Nb4Eu5SbO20 (space group I41/a, No. 88) was studied in r2SCAN meta-GGA (remark: the magnetic order is undecided), where its total magnetic moment per atom equals 0.00 μ_B/atom.

Mn2CoK2S4 (space group Ibam, No. 72) was studied in r2SCAN+rVV10, where its total magnetic moment per atom equals 0.00 μ_B/atom.

Within r2SCAN+rVV10, RhSr2H5 (space group Pmn21, No. 31) is found to have a total magnetic moment per atom of 0.00 μ_B/atom.

Zn2MgAs2 (space group P-3m1, No. 164) was studied in r2SCAN meta-GGA, where its total magnetic moment per atom equals 0.00 μ_B/atom.

LiMnTe2 (space group P3m1) was studied in r2SCAN meta-GGA (remark: the magnetic order is undecided), where its total magnetic moment per atom equals 1.03 μ_B/atom.

PbScNa (space group Pnma, No. 62) was studied in r2SCAN meta-GGA, where its total magnetic moment per atom equals 0.00 μ_B/atom.

Within r2SCAN meta-GGA, Co2Ta3 (space group P4/mbm, No. 127) is found to have a total magnetic moment per atom of 0.00 μ_B/atom.

Within r2SCAN meta-GGA, RuIr2Si (space group Pnma, No. 62) is found to have a total magnetic moment per atom of 0.00 μ_B/atom.

BiPd (space group P213, No. 198) was studied in GGA-PBE, where its total magnetic moment per atom equals 0.00 μ_B/atom.

Within r2SCAN meta-GGA, Mn3Cd2O8 (space group R-3m, No. 166) (remark: the magnetic order is undecided) is found to have a total magnetic moment per atom of 0.00 μ_B/atom.

Within r2SCAN+U, NiEu2BaO5 (space group Immm, No. 71) is found to have a total magnetic moment per atom of 0.00 μ_B/atom.

Within r2SCAN+rVV10, PbF2 (space group P-62m) is found to have a total magnetic moment per atom of 0.00 μ_B/atom.

Within r2SCAN meta-GGA, Zn2Pt5Hf (space group I4/mmm, No. 139) is found to have a total magnetic moment per atom of 0.00 μ_B/atom.

LuNiC (space group P42/mmc) was studied in r2SCAN meta-GGA, where its total magnetic moment per atom equals 0.00 μ_B/atom.

HfTaO3N (space group Pc) was studied in HSE06 hybrid DFT, where its total magnetic moment per atom equals 0.00 μ_B/atom.

Within GGA-PBE, HgY2F7 (space group P-1, No. 2) is found to have a total magnetic moment per atom of 0.00 μ_B/atom.

Within r2SCAN meta-GGA, Rh3Fe2YSb3 (space group Imm2, No. 44) is found to have a total magnetic moment per atom of 0.78 μ_B/atom.

MnMg3LiTe5 (space group C2221, No. 20) was studied in GGA-PBE, where its total magnetic moment per atom equals 0.40 μ_B/atom.

CuNi4O8 (space group C2/m) was studied in r2SCAN+U, where its total magnetic moment per atom equals 0.08 μ_B/atom.

Within r2SCAN meta-GGA, InBi2O6 (space group P42/mnm, No. 136) is found to have a total magnetic moment per atom of 0.00 μ_B/atom.

Within r2SCAN meta-GGA, Mg2SiO4 (space group Cmc21, No. 36) is found to have a total magnetic moment per atom of 0.00 μ_B/atom.

BeCs2F4 (space group Fd-3m, No. 227) was studied in GGA-PBE, where its total magnetic moment per atom equals 0.00 μ_B/atom.

TiHf2N4 (space group Fd-3m, No. 227) was studied in r2SCAN meta-GGA, where its total magnetic moment per atom equals 0.00 μ_B/atom.

Within GGA-PBE, Ta2Mn2Ce3O12 (space group P1, No. 1) is found to have a total magnetic moment per atom of 0.00 μ_B/atom.

Ni4LuLaB4 (space group C2, No. 5) was studied in GGA-PBE, where its total magnetic moment per atom equals 0.00 μ_B/atom.

La3N2Br3 (space group Cmcm, No. 63) was studied in GGA-PBE, where its total magnetic moment per atom equals 0.00 μ_B/atom.

SrRh2 (space group Fd-3m) was studied in GGA-PBEsol, where its total magnetic moment per atom equals 0.00 μ_B/atom.

AgCO3 (space group Ama2, No. 40) was studied in rev-vdW-DF2, where its total magnetic moment per atom equals 0.00 μ_B/atom.

SrOHF (space group Cm, No. 8) was studied in r2SCAN+rVV10, where its total magnetic moment per atom equals 0.00 μ_B/atom.

KErSe2 (space group R-3m) was studied in GGA-PBE (remark: 4f moments left out), where its total magnetic moment per atom equals 0.00 μ_B/atom.

Within r2SCAN meta-GGA, 4H-RhBaO3 is found to have a total magnetic moment per atom of 0.20 μ_B/atom.

Be5Mn9Si13 (space group I4mm, No. 107) was studied in r2SCAN meta-GGA (remark: the magnetic order is undecided), where its total magnetic moment per atom equals 0.03 μ_B/atom.